{"compound": "La2LiCuSi2", "space_group": "P-6m2", "method": "GGA-PBEsol", "lowest optical phonon at the zone centre (negative if imaginary) [cm⁻¹]": -31.44}
{"compound": "monoclinic C3BrN", "space_group": "P21/m", "method": "PET-MAD-S 1.6+D3(BJ) (machine-learned potential)", "lowest optical phonon at the zone centre (negative if imaginary) [cm⁻¹]": 15.83}
{"compound": "rhombohedral GaAl6P4As3", "space_group": "R3m", "system": "-1% biaxial strain in the (11-20) plane", "method": "GGA-PBEsol", "lowest optical phonon at the zone centre (negative if imaginary) [cm⁻¹]": 43.48, "mean electronic relative permittivity": 9.110, "long-wavelength refractive index (mean over directions)": 3.018}
{"compound": "tetragonal RbZn2AlS4", "space_group": "I-42m", "method": "r²SCAN", "lowest optical phonon at the zone centre (negative if imaginary) [cm⁻¹]": 66.22, "mean electronic relative permittivity": 5.020, "long-wavelength refractive index (mean over directions)": 2.241}
{"compound": "monoclinic HfMoSe4", "space_group": "C2/m", "method": "rVV10", "lowest optical phonon at the zone centre (negative if imaginary) [cm⁻¹]": 71.64}
{"compound": "La3CuGe3", "space_group": "Imm2", "method": "HSE", "lowest optical phonon at the zone centre (negative if imaginary) [cm⁻¹]": 56.54}
{"compound": "Mg2CdZnO4", "space_group": "P-4m2", "method": "GGA-PBEsol", "lowest optical phonon at the zone centre (negative if imaginary) [cm⁻¹]": 77.05, "mean electronic relative permittivity": 4.205, "mean lattice thermal conductivity at 300 K [W/(m K)]": 20.57, "lattice thermal conductivity across the c axis at 300 K [W/(m K)]": 25.68, "lattice thermal conductivity along the c axis at 300 K [W/(m K)]": 10.34, "mean lattice thermal conductivity at 300 K with a single isotope of each element [W/(m K)]": 21.82}
{"compound": "Nb4InB2P", "space_group": "P-6m2", "method": "GGA-PBEsol", "lowest optical phonon at the zone centre (negative if imaginary) [cm⁻¹]": 82.24}
{"compound": "rhombohedral PbP2Te4", "space_group": "R-3m", "method": "r2SCAN+rVV10", "lowest optical phonon at the zone centre (negative if imaginary) [cm⁻¹]": -46.81}
{"compound": "rhombohedral MgLu2SnO6", "space_group": "R-3", "system": "on the lattice of MgLa2SnO6", "method": "GGA-PBEsol", "lowest optical phonon at the zone centre (negative if imaginary) [cm⁻¹]": 115.0, "mean electronic relative permittivity": 4.157, "long-wavelength refractive index (mean over directions)": 2.039, "birefringence (extraordinary less ordinary index)": -0.034}
{"compound": "Cu2B2S3Se", "space_group": "C2", "system": "+2% biaxial strain in the (001) plane, other dimensions held", "method": "GGA-PBEsol", "lowest optical phonon at the zone centre (negative if imaginary) [cm⁻¹]": 88.92, "mean electronic relative permittivity": 8.974, "long-wavelength refractive index (mean over directions)": 2.996}
{"compound": "tetragonal ordered HgS0.2Se0.8", "space_group": "I4/mmm", "method": "GGA-PBEsol", "lowest optical phonon at the zone centre (negative if imaginary) [cm⁻¹]": 26.42}
{"compound": "La3YSc4Sb4", "space_group": "I4mm", "system": "+5.4% shear strain between [001] and [100]", "method": "r²SCAN", "lowest optical phonon at the zone centre (negative if imaginary) [cm⁻¹]": 74.10}
{"compound": "monoclinic Ba2ReH7", "space_group": "Cm", "system": "+0.8% biaxial strain in the (001) plane", "method": "GGA-PBEsol", "lowest optical phonon at the zone centre (negative if imaginary) [cm⁻¹]": -30.52, "mean electronic relative permittivity": 4.692, "long-wavelength refractive index (mean over directions)": 2.166}
{"compound": "cubic NaRa2O6Cl", "space_group": "Fm-3m", "method": "PET-MAD-S 1.6 (machine-learned potential)", "lowest optical phonon at the zone centre (negative if imaginary) [cm⁻¹]": 100.5}
{"compound": "tetragonal ordered Ba2Mg0.5Cd0.5", "space_group": "P4/mmm", "method": "r²SCAN", "lowest optical phonon at the zone centre (negative if imaginary) [cm⁻¹]": 24.08}